Simulation summary

Crystal  Case  Functional  Remark  Change in the ferromagnetic slab's spin moment on coating [μB per molecule]
(0001) face of bare cobalt  ordered monolayer of the phosphonic acid C12H24F3O3P (R-PO(OH)2 → RPO3H* + ½ H2, R = 12,12,12-trifluorododecyl), 3.17 molecules per nm², 1 per cell  optB88-vdW on rev-vdW-DF2 geometries  not checked against measurements; uncertain by about 0.2 μB  0.1